intermetallic OsRh2Pt (I4/mmm) by r2SCAN -> volume per atom 14.1 Å³/atom
Ag3AsSe4 (I-42m) by r²SCANh -> volume per atom 26.1 Å³/atom
barium zirconium phosphide BaZrP2 (R-3m) by PBEsol -> volume per atom 23.9 Å³/atom
cesium copper vanadium selenide Cs2CuVSe4 (Fddd) by r²SCAN+rVV10 -> volume per atom 31.5 Å³/atom